Formula	Symmetry	Theory	Remark	Alloy formation enthalpy from the Fm-3m parent compounds LaN and YN [meV per atom]
La3YN4	Pm-3m	optB88-vdW	doubtful: it includes the strain energy of another functional's geometry	68.38